First-principles data

formula; space group; system; method; result
YNi4Si; Cmmm; (110) surface; BEEF-vdW, on RPBE's structures; "adsorption energy of O by BEEF-vdW -2.26 eV; adsorption energy of C by BEEF-vdW 1.48 eV; adsorption energy of C less that of O by BEEF-vdW 3.74 eV"
Ba4Zr3O10; I4/mmm; -; DFT-r2SCAN; net magnetic moment 0.0 μB/atom